Simulation summary

With r²SCAN+rVV10, we obtain for a C atom (bonded to 3 H and N; one of 8 alike) of intact adsorbed Ta(NMe2)5 on clean (001) face of TiSi2 in the C54 structure (coverage 0.64 per nm²) (remark: the thin slab distorts; the surface is metastable, as it has a lower form; at best metastable, as a reacted form is lower) a distance from C to its nearest bonded H neighbour of 1.09 Å, a longest C-H bond distance of 1.12 Å, a d(C–N) of 1.44 Å and a vertical position with respect to the top non-H surface atom prior to adsorption of 3.2 Å.

With HSE06 on r²SCAN geometries, we obtain for an H atom (of a hydroxyl; nearest O at 0.973 and 2.02 Å; its O has Ga at 1.83 Å (which has 4 O), In at 2.19 Å (6 O)) at interstitial H (charge -1; as a hydroxyl; nearest metals Ga at 2.3 Å, In at 2.6 Å, In at 2.8 Å, In at 2.8 Å and Ga at 3.0 Å) in amorphous In-Ga-Zn oxide (In:Ga:Zn = 3:1:2) (remark: such values missed their lab check, which had only other elements; a learned potential made the glass; it may ionize in a larger cell; metals trap two of the electrons, and in HSE06 such forms are almost never as stable as charge +1) a ²H NMR quadrupolar coupling parameter C_Q of 0.266 MHz and an asymmetry ηQ of the quadrupole coupling tensor of 0.06.

With r2SCAN meta-GGA, we obtain for an O atom (bonded to 2 In and 1 Zn; 2.91 Å from the defect) at interstitial H (charge -1; as H on metal; nearest metals Ga at 1.6 Å, In at 1.9 Å, Zn at 2.7 Å, Zn at 3.0 Å and Ga at 3.2 Å) in amorphous In-Ga-Zn oxide (In:Ga:Zn = 2:1:3) (remark: such values missed their lab check; a learned potential made the glass; usually not the lowest form at this charge) a ¹⁷O NMR quadrupolar coupling parameter C_Q of 4.74 MHz and an asymmetry ηQ of the quadrupole coupling tensor of 0.55.

With HSE06 on r²SCAN geometries, we obtain for the recoil ejection of SiO from the surface of Si0.5Ge0.5(100)-(2×1), with one H on each dimer atom, then modified (added O: 6.5 per nm²) (kick along the outward normal to the group SiO as a whole with ligands that it shared with its neighbours, which has 2 Si-Si, 1 Si-Ge and 1 O-Si bonds to the surface and whose Si lies 3.56 Å below the highest atom, 1.22 nm² cell at 0 K) (remark: not checked against measurements) an energy required to fully detach neutral SiO without re-optimisation of either fragment of 7.95 eV.

With r2SCAN meta-GGA, we obtain for O-site vacancy in amorphous quaternary In–Ga–Mg–O, In:Ga:Mg = 1:1:1 (mean over sites, Fermi level at the conduction band minimum, against ½O2) (remark: a learned potential made the glass; not checked against measurements; at some sites another trap is over 1 eV lower) a formation energy at charge 0 of 3.89 eV.

Calculations on the reaction B-C + CH3OH → B-OCH3 + H-C of one molecule with one B-C bond in a-SiBCN containing 8 at.% H (Si28B24N54C8H10 cell) (at one 1.6 Å bond picked as typical, with the attacked B bonded to 2 N and 1 C, and the leaving C to 4 B at angles of 108°, 118° and 119° to the bond, with the molecule beside it, before it reacts) with r²SCAN+rVV10 (remark: the glass is a bond-switching model) yield a Bader effective charge of the B being attacked of 2.16 e, a Bader charge on the leaving C atom of -2.48 e, a Bader charge of the oxygen from the molecule of -1.19 e and a Bader charge of the transferred hydrogen of 0.61 e.

With r²SCAN+rVV10 on rescaled rev-vdW-DF2 geometries, we obtain for Ta-for-N substitution at one site 4.8 Å below the N-terminated epsilon-TaN(10-11) surface (Ta relaxes off the site) (remark: the same calculation in rev-vdW-DF2 missed its lab check on pure metals; metastable, as a structure with a displaced host atom lies over 1 eV lower) a substitution energy E_sub, Ta on N site, μ_Ta = μ(bulk Ta), μ_N = μ(NH3, gas) − 3/2 μ(H2) of 10.68 eV.

Calculations on the reaction Hf(N(CH3)2)CpN* → Hf(N(CH3)2)(Cp)* + N* on Hf/N-terminated HfN(100) with optB88-vdW//rev-vdW-DF2 (remark: this method puts whole depositions too far uphill) yield an energy change of the surface reaction, each species adsorbed on its own of 2.22 eV.